According to HSE, Ag2SrGeO4 in #23 has a calculated Eg of 1.10 eV.
According to HSE, OsBi2CaO8 in #10 has a calculated Eg of 0.20 eV.
At the HSE level, PtCs2BrCl5 in #107 shows a calculated Eg of 2.90 eV.
At the HSE level, Fe2YGdO6 in #26 shows a calculated Eg of 3.65 eV.
According to HSE, BiCa4SbI2 in #10 has a calculated Eg of 1.61 eV.
According to HSE, Tl3Cu2CdF9 in P-3m1 has a calculated Eg of 3.20 eV.
At the HSE level, MnRaS2 in #63 shows a calculated Eg of 2.97 eV.
According to HSE, C10H8Cl2N8Zn in #9 has a calculated Eg of 4.49 eV.
According to r2SCAN+rVV10, HfZnCs2S4 in #70 has a calculated Eg of 3.63 eV.
At the HSE level, C10H20O4 in #2 shows a calculated Eg of 7.01 eV.
At the HSE level, C13H21NaO4 in P1 shows a calculated Eg of 5.23 eV.
According to HSE, SnK2Br4 in #18 has a calculated Eg of 3.03 eV.
According to HSE, Cs2AgAuH6 in I4/mmm has a calculated Eg of 3.26 eV.
At the HSE level, Rh5Ge2As in #55 shows a calculated Eg of 0.00 eV.
According to HSE, PuLiNa2Cl6 in #146 has a calculated Eg of 3.70 eV.
According to HSE, CdLi2GeCl6 in #146 has a calculated Eg of 4.11 eV.
At the r²SCAN level, ScMg3Cu8 in P3m1 shows a calculated Eg of 0.00 eV.
At the r²SCAN level, GaCu3Sc2 in #69 shows a calculated Eg of 0.00 eV.
According to HSE, CoLiNa4F8 in #65 has a calculated Eg of 4.11 eV.
According to HSE, C12H20Cl8N2Ni3O2 in #2 has a calculated Eg of 4.16 eV.
According to HSE, CrSnVO6 in P42nm has a calculated Eg of 1.87 eV.
At the HSE level, NaCmSe2 in #166 shows a calculated Eg of 2.62 eV.
At the HSE level, Cs3Ge2Cl7 in #139 shows a calculated Eg of 1.82 eV.
At the HSE level, Sc3SbTe3 in #214 shows a calculated Eg of 0.00 eV.